First-principles data

Task: estimate the r²SCAN+rVV10 result for β-Si3N4(0001) with 6.0 OH and 6.0 NH per nm², after replacing 0.7 OH per nm² by Cl (1.50 nm² cell) (remark: the starting surface has a lower form).
Answer: N_broken (back bonds, per cell) 0.0

Q: What does r²SCAN+rVV10 give for the HfO2 (001) facet (monoclinic, aminated, bridging NH2 density 3.8 nm⁻², bridging OH density 3.8 nm⁻²) after an areal HCl uptake of 1.9 nm⁻² (simulation cell with a 1.05 nm² cross-section parallel to the surface) (remark: a rebuilt layer, which a real surface needn't reach; the starting surface has a lower form)?
A: The N_broken (back bonds, per cell) is 4.